Relaxed structures from a DFT study of interstitial C near the interface of nitrided SiO2 on 4H-SiC(11-20)

They can include metastable forms and reference structures, such as a clean host or a free molecule. Learned potentials proposed many of the starting structures, and made any amorphous part.

A periodic cell (C69H4N12O60Si107, charge -1, net moment 1 μB), relaxed in r2SCAN:
252
Lattice="10.6618 0 0 0 10.0772 0 0.2082 1.0451 27.3764" pbc="T T T"
Si 2.633 0.159 0.598
C 2.731 2.12 0.554
Si 0.953 2.876 0.649
Si 8.015 0.425 0.722
Si 4.58 5.282 0.717
Si 9.936 5.399 0.706
Si 6.168 7.838 0.693
C 6.299 9.706 0.684
Si 6.275 2.857 0.76
N 6.184 4.612 0.809
Si 0.931 7.825 0.771
N 1.01 9.579 0.835
N 7.864 2.165 0.896
N 0.859 4.643 0.91
N 4.601 7.04 0.869
N 9.993 7.152 0.901
C 8.78 4.704 2.023
C 0.059 2.081 2.088
Si 7.078 5.301 2.125
C 7.163 7.194 2.132
C 3.627 9.636 2.111
C 8.95 9.718 2.145
Si 0.08 0.224 2.153
Si 5.377 0.27 2.193
C 5.366 2.149 2.229
Si 3.593 2.728 2.206
Si 8.941 2.813 2.182
C 3.66 4.632 2.166
Si 1.923 5.26 2.181
C 1.866 7.137 2.212
Si 3.636 7.743 2.195
Si 8.942 7.834 2.16
Si 2.736 0.18 3.706
Si 8.071 0.271 3.73
C 2.737 2.033 3.719
C 8.076 2.171 3.743
Si 0.92 2.723 3.716
C 0.046 4.333 3.711
C 6.27 4.673 3.741
Si 9.4 5.401 3.708
C 9.756 7.235 3.745
Si 6.275 7.812 3.726
C 0.936 9.654 3.737
C 6.285 9.702 3.725
Si 6.281 2.777 3.753
C 1.455 4.534 3.772
Si 4.498 5.269 3.75
C 4.502 7.173 3.759
Si 0.934 7.751 3.754
Si 0.065 0.228 5.288
Si 5.396 0.246 5.271
C 0.066 2.097 5.304
C 5.398 2.137 5.29
Si 3.608 2.74 5.258
Si 8.966 2.799 5.266
C 3.698 4.637 5.333
Si 1.95 5.272 5.329
Si 7.066 5.297 5.33
C 1.838 7.165 5.303
C 7.136 7.194 5.283
Si 3.615 7.79 5.294
Si 8.912 7.832 5.294
C 3.623 9.668 5.276
C 8.933 9.709 5.285
C 8.782 4.689 5.352
Si 8.053 0.267 6.82
C 2.725 2.132 6.821
C 8.055 2.154 6.828
Si 0.947 2.753 6.802
Si 6.276 2.767 6.826
C 0.935 4.649 6.806
Si 9.809 5.298 6.797
C 4.496 7.172 6.845
C 9.824 7.191 6.819
Si 0.946 7.795 6.824
Si 6.264 7.814 6.821
C 0.95 9.674 6.838
C 6.275 9.699 6.822
Si 2.722 10.314 6.811
C 6.247 4.652 6.881
Si 4.509 5.275 6.864
C 5.379 2.141 8.364
C 10.719 2.139 8.365
Si 3.602 2.76 8.362
Si 8.942 2.767 8.36
C 3.587 4.648 8.381
C 8.945 4.656 8.368
Si 1.813 5.275 8.357
Si 7.17 5.286 8.37
C 1.831 7.17 8.365
C 7.168 7.182 8.354
Si 3.606 7.801 8.368
Si 8.943 7.806 8.354
C 3.607 9.69 8.368
C 8.943 9.695 8.364
Si 5.384 10.327 8.351
Si 10.722 10.322 8.367
C 2.71 2.137 9.92
C 8.044 2.142 9.914
Si 0.93 2.756 9.903
Si 6.266 2.768 9.891
C 0.932 4.644 9.906
C 6.27 4.657 9.911
Si 4.491 5.282 9.901
Si 9.822 5.278 9.9
C 4.507 7.181 9.912
C 9.835 7.175 9.895
Si 0.952 7.797 9.893
Si 6.284 7.805 9.886
C 0.945 9.687 9.929
C 6.277 9.693 9.887
Si 2.721 10.319 9.909
Si 8.056 10.325 9.897
C 10.703 2.132 11.449
C 5.381 2.151 11.43
C 3.616 4.659 11.446
Si 1.83 5.27 11.429
Si 7.148 5.289 11.441
C 1.847 7.177 11.422
C 7.176 7.186 11.423
Si 3.628 7.802 11.449
Si 8.963 7.803 11.425
C 8.939 9.695 11.447
Si 5.398 10.327 11.413
Si 3.591 2.767 11.456
Si 8.919 2.75 11.461
C 8.921 4.645 11.454
C 3.61 9.699 11.462
Si 10.716 10.312 11.474
C 2.664 2.146 13.045
C 8.017 2.129 13.047
Si 0.888 2.724 13.012
Si 6.249 2.774 12.982
C 0.929 4.628 12.983
C 6.263 4.664 13.025
Si 4.478 5.292 13.001
Si 9.842 5.286 12.959
C 4.552 7.175 13.021
C 9.887 7.173 12.963
Si 0.994 7.791 12.974
Si 6.318 7.801 12.976
C 6.292 9.696 12.957
Si 2.705 10.339 13.006
Si 8.069 10.301 13.01
C 0.95 9.679 13.083
N 2.011 7.109 14.248
N 10.574 2.008 14.333
N 5.223 2.146 14.265
N 3.49 4.628 14.322
N 7.321 7.142 14.283
Si 1.879 5.373 14.413
Si 8.935 7.82 14.438
N 9.008 9.582 14.355
Si 5.346 10.459 14.372
Si 8.989 2.767 14.539
Si 3.64 2.875 14.47
Si 7.239 5.383 14.466
Si 3.588 7.824 14.48
C 3.649 9.689 14.488
C 8.995 4.671 14.55
Si 10.597 10.331 14.562
H 3.139 10.045 15.393
O 6.347 10.119 15.587
O 0.916 5.157 15.736
H 8.411 2.276 15.81
O 6.462 4.934 15.816
O 9.64 7.113 15.754
Si 9.976 5.501 15.916
O 4.183 7.321 15.91
O 3.142 2.522 16.003
O 0.441 9.898 16.084
O 4.152 4.684 17.138
Si 5.736 5.05 17.233
Si 6.396 10.016 17.165
Si 3.333 3.32 17.416
O 9.536 5.053 17.412
Si 4.637 7.597 17.431
O 5.14 9.119 17.631
O 7.776 9.335 17.591
Si 0.529 9.976 17.714
O 6.415 1.411 17.783
O 5.836 6.565 17.778
O 0.38 1.448 18.124
O 1.9 3.577 18.09
O 6.404 3.999 18.257
O 1.956 9.447 18.268
O 4.219 2.5 18.511
O 3.421 7.341 18.465
O 10.082 9.146 18.575
Si 5.827 2.564 18.719
Si 0.942 2.659 19.017
Si 9.875 5.025 18.99
Si 8.527 9.28 19.013
O 0.434 6.051 19.309
Si 2.745 8.518 19.34
O 10.324 3.542 19.452
O 7.886 8.021 19.796
O 8.62 5.493 19.911
O 8.264 10.588 19.944
O 3.945 9.322 20.06
O 6.302 2.329 20.228
O 1.811 2.137 20.271
O 1.785 7.917 20.499
Si 0.661 6.792 20.738
Si 8.434 6.866 20.775
Si 7.208 1.206 20.967
O 9.902 7.412 21.224
Si 4.562 9.776 21.479
O 6.147 10.147 21.457
O 3.746 1.036 21.846
Si 2.343 1.819 21.751
O 1.039 5.711 21.887
O 7.468 6.63 22.035
O 8.062 1.967 22.114
O 1.173 0.946 22.462
O 4.307 8.57 22.523
O 2.627 3.158 22.617
O 9.696 4.112 22.635
O 7.016 4.223 22.932
Si 8.338 3.28 23.037
Si 0.188 5.159 23.159
Si 6.851 5.798 23.302
O 5.311 6.301 23.553
Si 4.941 7.877 23.839
O 10.176 6.376 23.948
O 6.393 8.532 24.041
Si 1.012 10.827 24.063
Si 2.309 3.384 24.193
O 1.216 4.556 24.237
O 10.121 10.709 24.413
O 1.904 9.577 24.517
O 8.596 2.79 24.562
O 7.706 5.984 24.67
O 1.621 2.055 24.802
O 8.883 8.267 25.032
O 7.554 10.53 24.986
O 3.606 3.709 25.073
Si 9.115 6.67 25.118
O 4.001 8.217 25.119
Si 8.893 1.33 25.189
Si 7.428 8.942 25.188
Si 2.842 9.162 25.772
Si 4.039 3.978 26.612
O 9.591 6.142 26.561
O 6.895 8.411 26.606
O 3.388 10.485 26.597
O 9.168 1.308 26.768
O 5.596 3.469 26.808
H 0.447 3.666 26.758
O 4.075 5.615 26.793
O 1.878 8.348 26.782
H 5.962 1.041 27.181

A periodic cell (C69H4N12O60Si107), relaxed in r2SCAN:
252
Lattice="10.6618 0 0 0 10.0772 0 0.2082 1.0451 27.3764" pbc="T T T"
C 2.761 2.177 0.535
Si 2.671 0.216 0.56
Si 0.99 2.949 0.607
Si 8.041 0.446 0.703
Si 4.632 5.327 0.747
Si 9.997 5.431 0.675
Si 6.254 7.85 0.67
Si 0.972 7.893 0.694
C 6.336 9.725 0.67
Si 6.303 2.894 0.763
N 4.675 7.079 0.841
N 1.035 9.661 0.796
N 7.887 2.197 0.889
N 6.256 4.645 0.88
N 0.923 4.702 0.857
N 10.058 7.185 0.872
Si 0.088 0.334 2.091
C 0.066 2.201 2.082
C 8.985 4.717 2.124
C 1.922 7.208 2.134
C 7.286 7.206 2.099
Si 3.71 7.788 2.15
Si 9.032 7.845 2.148
C 3.653 9.695 2.092
C 8.995 9.748 2.124
Si 5.412 0.297 2.172
C 5.381 2.181 2.223
Si 3.617 2.787 2.178
Si 8.946 2.831 2.155
C 3.622 4.688 2.194
Si 1.86 5.323 2.22
Si 7.215 5.32 2.182
C 4.689 7.186 3.641
Si 0.948 8.003 3.564
Si 2.749 0.265 3.666
Si 8.106 0.281 3.71
C 2.726 2.15 3.696
C 8.101 2.18 3.728
Si 0.942 2.77 3.704
Si 6.309 2.792 3.743
C 6.328 4.679 3.739
Si 4.543 5.29 3.734
Si 9.883 5.325 3.744
C 9.891 7.241 3.75
Si 6.409 7.825 3.668
C 6.332 9.72 3.697
C 0.93 9.838 3.651
C 0.987 4.664 3.783
C 2.155 7.529 4.792
Si 3.877 7.85 5.135
Si 5.444 0.268 5.248
C 3.666 9.725 5.22
Si 0.059 0.251 5.253
C 0.06 2.134 5.263
C 5.421 2.147 5.269
Si 3.635 2.733 5.254
Si 8.957 2.778 5.28
C 3.661 4.613 5.265
C 8.958 4.67 5.269
Si 7.183 5.297 5.281
C 7.199 7.192 5.254
Si 8.962 7.815 5.294
C 8.953 9.701 5.267
Si 1.863 5.077 5.429
C 1.675 6.8 5.813
C 2.713 2.101 6.797
C 8.055 2.142 6.82
Si 0.914 2.684 6.846
Si 6.279 2.77 6.817
C 6.277 4.659 6.82
Si 4.491 5.282 6.808
Si 9.804 5.253 6.846
C 4.504 7.181 6.776
Si 6.289 7.799 6.805
C 0.925 9.641 6.806
C 6.283 9.689 6.802
Si 2.723 10.274 6.787
Si 8.058 10.323 6.815
C 0.879 4.521 6.907
C 9.69 7.153 6.897
Si 0.749 7.762 6.994
C 5.371 2.131 8.342
Si 3.59 2.744 8.348
C 3.589 4.641 8.347
Si 3.573 7.782 8.33
C 3.592 9.669 8.344
Si 5.374 10.31 8.338
C 10.688 2.079 8.381
Si 8.92 2.741 8.38
C 8.908 4.627 8.382
Si 1.8 5.246 8.377
Si 7.137 5.271 8.372
C 1.788 7.151 8.426
C 7.104 7.163 8.373
Si 8.856 7.787 8.41
C 8.913 9.673 8.37
Si 10.693 10.283 8.382
C 2.694 2.119 9.903
C 8.016 2.122 9.918
Si 0.909 2.73 9.913
Si 6.241 2.752 9.892
C 0.91 4.62 9.919
C 6.241 4.639 9.903
Si 4.467 5.268 9.894
Si 9.795 5.257 9.917
C 4.459 7.164 9.893
C 9.796 7.155 9.917
Si 0.915 7.777 9.947
Si 6.23 7.79 9.896
C 0.924 9.662 9.934
C 6.247 9.678 9.881
Si 2.701 10.298 9.9
Si 8.026 10.309 9.909
C 5.355 2.135 11.423
C 3.59 4.643 11.436
Si 1.802 5.248 11.446
Si 7.119 5.273 11.442
C 7.137 7.17 11.423
Si 3.592 7.784 11.448
Si 8.926 7.785 11.446
Si 5.369 10.312 11.414
C 10.678 2.113 11.452
Si 8.893 2.733 11.471
Si 3.567 2.751 11.454
C 8.893 4.626 11.46
C 1.814 7.155 11.452
C 3.582 9.682 11.453
C 8.911 9.678 11.451
Si 10.69 10.294 11.485
C 2.639 2.132 13.04
C 7.991 2.113 13.048
Si 0.863 2.709 13.02
Si 6.224 2.759 12.981
C 0.902 4.611 12.992
C 6.236 4.649 13.019
Si 4.452 5.277 12.998
Si 9.815 5.269 12.971
C 4.519 7.16 13.014
C 9.855 7.158 12.977
Si 0.964 7.775 13.001
Si 6.285 7.785 12.981
C 6.264 9.68 12.954
Si 2.679 10.324 13.006
Si 8.041 10.286 13.019
C 0.923 9.664 13.088
N 10.546 1.994 14.334
N 5.197 2.131 14.257
N 3.464 4.614 14.316
N 1.985 7.096 14.266
N 7.289 7.128 14.283
Si 1.853 5.358 14.425
N 8.982 9.568 14.359
Si 5.322 10.446 14.374
Si 8.962 2.753 14.546
Si 3.617 2.862 14.469
Si 7.212 5.367 14.466
Si 3.564 7.809 14.483
Si 8.902 7.806 14.452
C 3.625 9.675 14.485
C 8.968 4.656 14.555
Si 10.572 10.319 14.571
H 3.112 10.031 15.388
O 6.334 10.117 15.58
O 0.887 5.141 15.741
H 8.383 2.257 15.813
O 6.435 4.912 15.808
O 9.608 7.098 15.764
Si 9.947 5.487 15.926
O 4.181 7.309 15.901
O 3.127 2.51 16
O 0.425 9.892 16.085
O 4.139 4.679 17.131
Si 5.722 5.042 17.232
Si 6.391 10.013 17.161
Si 3.322 3.315 17.413
O 9.509 5.036 17.418
Si 4.634 7.59 17.424
O 5.135 9.112 17.62
O 7.774 9.335 17.582
Si 0.526 9.976 17.716
O 6.404 1.406 17.779
O 5.833 6.558 17.767
O 0.374 1.447 18.128
O 1.885 3.582 18.071
O 6.394 3.995 18.254
O 1.96 9.454 18.256
O 4.209 2.497 18.507
O 3.416 7.339 18.454
O 10.082 9.141 18.572
Si 5.818 2.56 18.716
Si 0.939 2.665 19.009
Si 9.865 5.022 18.993
Si 8.526 9.281 19.005
O 0.423 6.056 19.295
Si 2.749 8.523 19.327
O 10.323 3.542 19.459
O 7.887 8.024 19.794
O 8.615 5.492 19.919
O 8.268 10.594 19.931
O 3.954 9.32 20.048
O 6.3 2.33 20.225
O 1.836 2.163 20.253
O 1.784 7.929 20.484
Si 0.664 6.801 20.718
Si 8.438 6.872 20.771
Si 7.214 1.21 20.956
O 9.908 7.413 21.223
Si 4.573 9.777 21.463
O 6.157 10.151 21.451
Si 2.372 1.851 21.728
O 3.749 1.029 21.839
O 1.059 5.722 21.866
O 7.482 6.64 22.042
O 8.075 1.971 22.104
O 1.173 1.024 22.449
O 4.333 8.57 22.512
O 2.695 3.185 22.596
O 9.72 4.12 22.611
O 7.04 4.228 22.938
Si 8.364 3.286 23.014
Si 0.214 5.162 23.134
Si 6.872 5.802 23.301
O 5.337 6.31 23.567
Si 4.984 7.893 23.822
O 10.206 6.364 23.952
O 6.437 8.549 24.02
Si 1.069 10.876 24.045
Si 2.365 3.418 24.164
O 1.25 4.567 24.212
O 2.002 9.636 24.448
O 8.646 2.803 24.542
O 10.194 10.72 24.451
O 7.725 5.993 24.675
O 1.692 2.091 24.799
O 8.934 8.274 25.004
O 7.612 10.544 24.975
O 3.65 3.777 25.059
Si 9.138 6.674 25.102
O 4.065 8.252 25.118
Si 8.945 1.351 25.174
Si 7.483 8.955 25.154
Si 2.906 9.217 25.719
Si 4.086 4.031 26.591
O 9.587 6.161 26.572
O 6.97 8.43 26.587
O 3.438 10.529 26.581
H 0.465 3.699 26.739
O 1.898 8.422 26.706
O 9.201 1.354 26.762
O 5.638 3.512 26.808
O 4.158 5.659 26.816
H 6.001 1.037 27.157

A periodic cell (C69H4N12O60Si107), relaxed in r2SCAN:
252
Lattice="10.6618 0 0 0 10.0772 0 0.2082 1.0451 27.3764" pbc="T T T"
Si 2.632 0.156 0.59
C 2.724 2.118 0.555
Si 0.951 2.873 0.643
Si 8.01 0.424 0.708
Si 4.559 5.281 0.726
Si 9.928 5.41 0.678
Si 6.164 7.834 0.685
C 6.294 9.704 0.681
Si 6.262 2.852 0.758
N 6.163 4.607 0.831
Si 0.926 7.833 0.762
N 1.006 9.584 0.838
N 7.854 2.167 0.895
N 0.846 4.645 0.924
N 4.596 7.033 0.881
N 9.989 7.156 0.896
C 8.793 4.701 2.015
C 0.056 2.09 2.097
Si 7.074 5.303 2.126
C 7.163 7.193 2.13
Si 8.936 7.849 2.146
C 3.623 9.634 2.111
C 8.947 9.727 2.139
Si 0.076 0.225 2.151
Si 5.375 0.265 2.191
C 5.358 2.146 2.23
Si 3.586 2.715 2.203
Si 8.925 2.799 2.175
C 3.62 4.626 2.192
Si 1.9 5.286 2.171
C 1.856 7.145 2.22
Si 3.637 7.745 2.199
Si 2.74 0.171 3.707
Si 8.068 0.269 3.728
C 2.74 2.023 3.721
C 8.073 2.17 3.741
Si 0.938 2.678 3.723
C 0.03 4.344 3.706
C 6.274 4.671 3.742
Si 9.376 5.447 3.678
C 9.753 7.255 3.738
Si 6.278 7.813 3.726
C 0.934 9.662 3.737
C 6.284 9.7 3.724
Si 6.275 2.772 3.753
C 1.392 4.502 3.8
Si 4.497 5.272 3.757
C 4.503 7.173 3.761
Si 0.931 7.769 3.757
Si 0.065 0.228 5.293
Si 5.398 0.243 5.273
C 0.067 2.104 5.301
C 5.397 2.136 5.288
Si 3.609 2.73 5.264
Si 8.959 2.778 5.271
C 3.676 4.633 5.324
C 8.838 4.68 5.329
Si 7.09 5.297 5.321
C 1.835 7.173 5.299
C 7.145 7.192 5.279
Si 3.622 7.795 5.298
Si 8.913 7.843 5.3
C 3.623 9.668 5.276
C 8.934 9.715 5.283
Si 1.946 5.298 5.353
Si 8.054 0.265 6.826
C 2.727 2.132 6.822
C 8.057 2.154 6.826
Si 0.951 2.752 6.815
Si 6.277 2.764 6.828
C 0.944 4.653 6.81
Si 9.822 5.306 6.813
C 4.499 7.171 6.841
C 9.827 7.195 6.817
Si 0.947 7.803 6.834
Si 6.269 7.813 6.825
C 0.951 9.68 6.837
C 6.278 9.698 6.819
Si 2.725 10.314 6.817
C 6.264 4.652 6.863
Si 4.513 5.276 6.862
C 5.384 2.142 8.361
C 10.722 2.141 8.364
Si 3.607 2.76 8.369
Si 8.944 2.768 8.367
C 3.599 4.649 8.377
C 8.949 4.659 8.362
Si 1.824 5.28 8.369
Si 7.173 5.29 8.373
C 1.835 7.173 8.363
C 7.17 7.184 8.352
Si 3.611 7.803 8.374
Si 8.945 7.81 8.361
C 3.61 9.692 8.366
C 8.945 9.698 8.363
Si 5.388 10.327 8.356
Si 10.724 10.324 8.376
C 2.715 2.139 9.918
C 8.048 2.145 9.912
Si 0.935 2.757 9.909
Si 6.27 2.769 9.896
C 0.938 4.647 9.905
C 6.276 4.658 9.906
Si 4.498 5.285 9.907
Si 9.826 5.282 9.906
C 4.51 7.182 9.911
C 9.839 7.178 9.893
Si 0.955 7.8 9.899
Si 6.287 7.807 9.891
C 0.949 9.69 9.928
C 6.281 9.695 9.886
Si 2.725 10.321 9.915
Si 8.059 10.327 9.903
C 10.707 2.134 11.447
C 5.385 2.154 11.428
C 3.621 4.661 11.444
Si 1.835 5.272 11.435
Si 7.153 5.292 11.445
C 1.851 7.179 11.421
C 7.179 7.188 11.421
Si 8.966 7.806 11.43
C 8.942 9.698 11.446
Si 5.401 10.329 11.418
Si 3.595 2.769 11.461
Si 8.923 2.752 11.466
C 8.926 4.647 11.451
Si 3.632 7.804 11.455
C 3.614 9.701 11.461
Si 10.72 10.314 11.48
C 2.669 2.149 13.044
C 8.022 2.132 13.045
Si 0.893 2.726 13.016
Si 6.253 2.776 12.985
C 0.933 4.631 12.982
C 6.268 4.666 13.023
Si 4.483 5.295 13.005
Si 9.846 5.288 12.963
C 4.555 7.177 13.02
C 9.89 7.176 12.962
Si 0.997 7.793 12.979
Si 6.321 7.803 12.98
C 6.295 9.698 12.957
Si 2.708 10.342 13.011
Si 8.072 10.304 13.015
C 0.953 9.682 13.082
N 2.016 7.111 14.245
N 10.577 2.009 14.331
N 5.226 2.147 14.263
N 3.493 4.63 14.32
N 7.325 7.143 14.281
Si 1.883 5.375 14.417
Si 8.938 7.822 14.442
N 9.011 9.584 14.353
Si 5.35 10.461 14.376
Si 8.993 2.77 14.542
Si 3.645 2.878 14.475
C 8.999 4.673 14.549
Si 7.242 5.384 14.471
Si 3.592 7.826 14.484
C 3.653 9.691 14.488
Si 10.601 10.333 14.567
H 3.143 10.047 15.394
O 6.353 10.119 15.585
O 0.919 5.158 15.735
H 8.412 2.276 15.81
O 6.462 4.932 15.813
O 9.645 7.114 15.753
Si 9.979 5.502 15.92
O 4.188 7.319 15.908
O 3.145 2.522 16.002
O 0.445 9.894 16.081
O 4.154 4.682 17.134
Si 5.738 5.049 17.235
Si 6.4 10.015 17.166
Si 3.335 3.32 17.42
O 9.534 5.05 17.41
Si 4.641 7.595 17.433
O 5.141 9.119 17.627
O 7.78 9.334 17.588
Si 0.531 9.973 17.714
O 6.417 1.411 17.78
O 5.841 6.564 17.774
O 0.38 1.446 18.115
O 1.9 3.575 18.087
O 6.407 3.997 18.256
O 1.959 9.444 18.264
O 4.221 2.5 18.512
O 3.423 7.337 18.462
O 10.084 9.142 18.573
Si 5.829 2.562 18.719
Si 0.939 2.655 19.011
Si 9.872 5.02 18.989
Si 8.53 9.277 19.011
O 0.431 6.046 19.306
Si 2.745 8.514 19.337
O 10.322 3.536 19.45
O 7.888 8.018 19.793
O 8.617 5.487 19.911
O 8.266 10.584 19.944
O 3.945 9.318 20.058
O 6.304 2.325 20.229
O 1.807 2.13 20.266
O 1.784 7.914 20.496
Si 0.661 6.789 20.732
Si 8.433 6.862 20.77
Si 7.208 1.199 20.964
O 9.901 7.402 21.226
Si 4.561 9.775 21.474
O 6.146 10.142 21.459
Si 2.342 1.814 21.742
O 3.744 1.034 21.846
O 1.042 5.707 21.883
O 7.465 6.628 22.033
O 8.06 1.958 22.118
O 1.172 0.943 22.461
O 4.3 8.573 22.525
O 2.62 3.154 22.612
O 9.689 4.112 22.634
O 7.009 4.217 22.932
Si 8.332 3.276 23.03
Si 0.186 5.156 23.148
Si 6.845 5.793 23.291
O 5.307 6.299 23.555
Si 4.938 7.875 23.832
O 10.18 6.377 23.943
O 6.389 8.532 24.042
Si 1.009 10.825 24.058
Si 2.299 3.379 24.183
O 1.204 4.549 24.238
O 10.118 10.704 24.416
O 1.894 9.571 24.524
O 8.591 2.789 24.56
O 7.7 5.982 24.665
O 1.62 2.05 24.805
O 8.881 8.265 25.039
O 7.55 10.528 25.006
O 3.594 3.711 25.072
Si 9.109 6.667 25.097
O 4.002 8.212 25.124
Si 8.89 1.331 25.181
Si 7.424 8.938 25.185
Si 2.843 9.158 25.763
Si 4.029 3.975 26.602
O 9.585 6.138 26.551
O 6.889 8.4 26.607
O 3.388 10.479 26.601
O 9.171 1.318 26.766
O 5.586 3.47 26.809
H 0.431 3.674 26.76
O 4.058 5.61 26.811
O 1.887 8.346 26.793
H 5.957 11.111 27.176
